CoI2, sheet / DFT (r2SCAN) / electron affinity 4.97 eV